DFT results

TiZn₃Zr₂ (space group P4/mmm) | PBEsol | density of states within about 0.4 eV of the Fermi level: 0.619 states/eV per atom
ordered TiMoSe₂.₅Te₁.₅ (space group P3m1) | optB88-vdW | density of states within about 0.4 eV of the Fermi level: 0.400 states/eV per atom
CoPt2Cu3 (space group Cmcm) | HSE12 | density of states within about 0.4 eV of the Fermi level: 0.298 states/eV per atom | spin polarisation near the Fermi level: -2.86 % | largest spin moment on one atom: 2.479 μB
Al₂As₄Bi₃In₅ (space group R3m), in the unit cell of In₅Al₂As₄Sb₃ | MGGAC | density of states within about 0.4 eV of the Fermi level: 0.035 states/eV per atom
YScB4 (space group Pmmm), 1 + 1 superlattice | LDA+SOC | density of states within about 0.4 eV of the Fermi level: 0.333 states/eV per atom
Ga₅InNPSb₄ (space group Pmm2) | LDA | density of states within about 0.4 eV of the Fermi level: 0.080 states/eV per atom
Mo₂N₃Zr (space group P4/mmm) | r²SCAN | density of states within about 0.4 eV of the Fermi level: 0.636 states/eV per atom
Hf2Ge (space group I4/mcm) | TM | density of states within about 0.4 eV of the Fermi level: 0.419 states/eV per atom
Ge₃IrSr (space group Fmm2) | r²SCAN | density of states within about 0.4 eV of the Fermi level: 0.356 states/eV per atom | highest zone-centre vibration of the computed cell: 248.7 cm⁻¹
SeTaTi (space group P4/nmm) | rVV10 | density of states within about 0.4 eV of the Fermi level: 0.642 states/eV per atom
Al₆CdW₃Zn₂ (space group Fmmm) | vdW-DF3-opt2 | density of states within about 0.4 eV of the Fermi level: 0.139 states/eV per atom | energy of mixing from WZnAl2 and WCdAl2 in the I4/mmm structure: 12.57 meV/atom
NbPt3S6Se2 (space group P3m1) | GFN1-xTB (tight binding) | density of states within about 0.4 eV of the Fermi level: 0.828 states/eV per atom
B₃GaTi₂ (space group Imm2) | r2SCAN+D3(BJ) | density of states within about 0.4 eV of the Fermi level: 0.173 states/eV per atom
S₄Se₆Ti₂V₃ (space group P3m1), in the unit cell of Ti₂Sn₃S₄Se₆ | LDA | density of states within about 0.4 eV of the Fermi level: 0.841 states/eV per atom | spin polarisation near the Fermi level: 56.99 % | largest spin moment on one atom: 1.260 μB
ordered Al₀.₂₅In₀.₇₅Te₂ (space group Cm) | r2SCAN+D3(BJ)+SOC | density of states within about 0.4 eV of the Fermi level: 0.182 states/eV per atom
nickel(II) selenide (space group Fm-3m) | SCAN+rVV10 | density of states within about 0.4 eV of the Fermi level: 0.682 states/eV per atom